Simulation summary

compound  symmetry  system  functional  remark  result
triclinic Pd3MgP  #2  neutral phosphorus-on-palladium antisite defect (P_Pd) (site 1 of 3), simulation box of 30 atoms  optPBE-vdW  -  density of states within about 0.4 eV of the Fermi level 0.396 states/eV per atom
PdP2S6  C2  -  DFT (r2SCAN)  doubtful: it includes the strain energy of another functional's geometry  formation energy -0.3 eV/atom
rhombohedral Ir3Ta2Mg2  #166  platinum replacing iridium (Pt_Ir) (11-fold site), 1-in-12 replacement  r2SCAN+SOC  doubtful: it includes the strain energy of another functional's geometry  substitution energy -0.1 eV
monoclinic Ga3In3Zn2Sr2  #5  -  DFT-PBEsol  -  density of states within about 0.4 eV of the Fermi level 0.328 states/eV per atom; shear modulus (Hill average) 24.76 GPa; Young's modulus (Hill average) 63.84 GPa; highest zone-centre vibration of the computed cell 224.9 cm⁻¹; energy of mixing from SrZnIn3 and SrZnGa3 in the I4mm structure 26.57 meV/atom; Poisson's ratio (Hill average) 0.289
ZrSi2-type hafnium digermanide  -  (100) surface plane, film thickness 9.5 Å  DFT (r2SCAN)  doubtful: the cell's symmetry or starting geometry may have kept it from a lower structure  distance between the film's outermost nuclei 7.780 Å
tetragonal VTaTi2N2  #99  -  SCAN+rVV10  -  calculated band gap 0.0 eV
trigonal Pt4SSe5Te2  #156  chlorine replacing selenium (Cl_Se) (site 1 of 5), 1-in-15 replacement  r2SCAN+rVV10  -  substitution energy 0.3 eV
ScPd2In2  P-3m1  (10-10) surface, 11.8 Å film  DFT (r2SCAN)  -  mean distance to the nearest neighbour 2.710 Å; distance between the film's outermost nuclei 10.56 Å; shortest distance between two atoms 2.653 Å
tetragonal CaSi3  #139  magnesium replacing calcium (Mg_Ca) (17-fold site), 1-in-16 replacement  DFT (r2SCAN)  -  lattice constant a 7.206 Å; lattice constant c 11.35 Å; mean distance from the doped site to its 17 nearest neighbours 3.327 Å; change in volume per atom -0.577 %
PtPd4AgAu3  Imm2  -  PET-OMAD-S (machine-learned potential)  -  transverse speed of sound in a polycrystal 1.734 km/s; elastic Debye temperature 233.5 K
orthorhombic PdSr3Ba  #36  (110) surface plane, film thickness 14.8 Å  DFT-PBEsol  -  mean distance to the nearest neighbour 2.976 Å; shortest distance between two atoms 2.923 Å
Y3ScIn4N8  Cm  Pb substituting for In (site 3 of 4), 1 in 8  DFT-PBEsol  -  calculated gap between filled and empty levels 0.000 eV
monoclinic SrP4  #14  neutral interstitial phosphorus (P_i), P-rich case, periodic cell with 30 atoms  hybrid DFT (HSE06)  doubtful: it includes the strain energy of another functional's geometry  formation energy 1.3 eV
monoclinic Ni2GeSi  #11  -  SevenNet-l3i5 (machine-learned potential)  -  bulk modulus 163 GPa
CaNiCu4  P-6m2  Mg substituting for Ca, 16.7% Mg  hybrid DFT (HSE06)  doubtful: the k-mesh, or the interpolation on it, may be too coarse  density of states within about 0.4 eV of the Fermi level 0.254 states/eV per atom
rhombohedral Sn2CuZnO6  #146  -  TASK  -  magnetic moment 0.1 μB/atom